Q: What does LAK ΔSCF on r²SCAN geometries give for the nearest metal to an H on metal at an O vacancy holding two H (charge +2) in amorphous In-Ga-Zn oxide (In:Ga:Zn = 1:3:6) (remark: not checked against measurements; a learned potential made the glass; without the cell's charged background, about 0.2 eV higher per unit of positive charge; some sites aren't minima in HSE06; some sites include a lasting rearrangement of the glass)?
A: The mean Ga 2p core-level binding-energy shift over 4 Ga sites (relative to the Ga mean in the defect-free film) is 0.41 eV, the lowest Ga 2p chemical shift from the mean gallium binding energy in the defect-free film (4 sites where the atom is gallium) is 0.13 eV and the highest gallium 2p binding-energy shift among the 4 sites occupied by gallium, with that element's mean in the defect-free film taken as zero is 0.65 eV.

Task: estimate the rev-vdW-DF2 on r²SCAN+rVV10 geometries result for one Cu atom on free-standing monolayer 1T-PtSe2 with one Pt vacancy (remark: not checked against measurements; may not be converged; a trap on the path costs more to leave; from below, a trap on the path costs more to leave; leaving the opening costs more).
Answer: activation energy for passing through the sheet from below, starting from the landing site 1.04 eV

Q: What does PBEsol give for cleavage through a sheet of Cu on Co sites in the (0001) plane of Co [P63/mmc] (4.78 Cu per nm² or 1 per 4 primitive cells of the plane, neutral cell, cut between atomic planes 1.98 Å apart, with Cu on the relaxed surface after cleaving)?
A: The net Bader charge of copper is -0.12 e, the closest Cu-Co contact is 2.463 Å, the signed perpendicular distance Δz of Cu above the outermost atom of the host is 0.17 Å and the μ(Cu) is 0.08 μ_B.

Q: What does PBEsol give for vacancy-mediated Ru diffusion on the Rh sublattice in rhodium (path: the lowest for long-range travel) (remark: a rival form or path lies close; this method missed its lab check)?
A: The volume of migration, defined as +∂Em/∂p is 2.8 Å³, the dE_m/dε for in-plane biaxial strain, (111) plane (ε > 0 in tension, min. over orientations) is -90 meV/%, the strain derivative of the migration barrier for biaxial strain in the (111) plane (tensile positive), maximum over orientations is -65 meV/%, the min. dE_m/dε over orientations (uniaxial stress ∥ [100], tensile ε > 0) is -125 meV/% and the maximum strain derivative of the migration barrier over orientations, uniaxial stress along [100] (tensile strain positive) is 32 meV/%.

Q: What does LAK on r²SCAN geometries give for a Zn atom (bonded to 4 O; 3.29 Å from the defect) at an O vacancy holding one H (charge +1; as H on metal; the missing O was bonded to 1 In and 2 Ga; nearest metals Ga at 1.8 Å, Ga at 1.8 Å, In at 2.2 Å, Zn at 3.4 Å and In at 3.4 Å) in underdense amorphous InGaZnO4 of density 5.53 g/cm³ (remark: such values missed their lab check; a learned potential made the glass)?
A: The ⁶⁷Zn quadrupole coupling C_Q (eQV_zz/h) is 16.8 MHz.

Q: What does r²SCAN give for a Zn atom (bonded to 4 O at 1.88 to 2.06 Å) (the lower in coupling of 2 such) in amorphous phase of In-Ga-Zn-O with 2:1:1 cation stoichiometry (defect-free, melt-quenched sample 3) (remark: such values missed their lab check; a learned potential made the glass)?
A: The ⁶⁷Zn quadrupole coupling C_Q (eQV_zz/h) is 20.1 MHz and the EFG tensor asymmetry is 0.56.

Task: estimate the r²SCAN-D4//rev-vdW-DF2 result for solid W(C4H7)(C5H5)(CO)2 (C4H7 has SMILES C=C([CH2-])C) (molecular solid, P21/c, 4 f.u. per primitive cell, assumed isostructural with the chromium analogue) (remark: the same calculation in rev-vdW-DF2 missed its lab check on differences between like compounds).
Answer: magnitude of the static lattice energy (vibrations neglected) 98.8 kJ/mol, enthalpy of sublimation at 298 K, estimated as the static sublimation energy minus 2RT 93.9 kJ/mol and D4 dispersion contribution to the static sublimation energy 53.0 kJ/mol

Task: estimate the r²SCAN result for an N DB with two Si back bonds near the Si3N4/Al0.25Ga0.75N interfaces on the polar faces (2.7 Å into the amorphous Si3N4 from interface 1, the metal face, (0001), of Al0.25Ga0.75N against Si3N4, total charge 0, reaction: N• + H2 → N-H + H) (remark: one path at one site in one model; the released atom ends up bonded, not free; not checked against measurements).
Answer: forward energy barrier 0.19 eV, reverse barrier 1.68 eV and energy change of the reaction (products minus reactants) -1.50 eV

Task: estimate the r²SCAN+rVV10 result for one H2O molecule in amorphous carbon-doped silicon oxide (SiCOH) with a methyl/Si molar ratio of two thirds (represented by Si27C18O45H54) (TS at the bottleneck of a single cell, center 2.37 Å from the nearest atom of the guest-free glass, closest contact d(H···H) = 2.08 Å) (remark: the glass is a bond-switching model; a lower path may be missing).
Answer: harmonic vibrational frequency of the guest's highest mode with the glass atoms frozen 3880 cm^-1, 2nd highest harmonic eigenfrequency of the guest with the glass immobilised 3770 cm^-1, 3rd highest guest harmonic frequency in the frozen-host approximation 1580 cm^-1, 4th highest guest harmonic frequency in the frozen-host approximation 260 cm^-1, 5th highest guest harmonic frequency in the frozen-host approximation 200 cm^-1 and 6th highest guest harmonic frequency in the frozen-host approximation 140 cm^-1

Task: estimate the ωB97M-V//ωB97X-D3(BJ) result for the gas-phase dissociative electron attachment e⁻ + HfCp(OMe)2 → Hf(OMe)2 + Cp⁻ (remark: not checked against measurements).
Answer: thermochemical onset at 0 K 2.30 eV

Task: estimate the RPBE ΔSCF on r²SCAN+rVV10 geometries result for a Cl atom (bonded to 3 Ru of the surface) of the adsorbed product of the step MoO2Cl2 → MoO2Cl* + Cl* on Ru(0001), with a quarter layer of O in hcp hollows (2×2) (coverage 0.99 per nm²) (remark: its lab check passed, but had no case like this; the product may have lower forms).
Answer: Cl 2p3/2 BE (vs. EF, one-point calibration to experiment) 198.63 eV

Task: estimate the HSE06 on r²SCAN geometries result for an O atom (bonded to 2 In and 2 Zn; 3.11 Å from the defect) at an O vacancy holding one H (charge +1; as H on metal; the missing O was bonded to 3 In and 1 Zn; nearest metals Zn at 1.9 Å, In at 2.2 Å, In at 2.6 Å, In at 2.7 Å and Zn at 2.7 Å) in amorphous In-Zn oxide (In:Zn = 1:1) (remark: such values missed their lab check; a learned potential made the glass).
Answer: ¹⁷O QCC (C_Q) -1.96 MHz